| crystal | space group | case | functional | electron band mass [m_0] |
|---|---|---|---|---|
| Sr2HfSnO6 | I4/m | - | r²SCAN | 0.39 |
| SnGeSi2O8 | Pmmm | +0.8% strain applied along the [010] axis | GGA-PBEsol | 0.29 |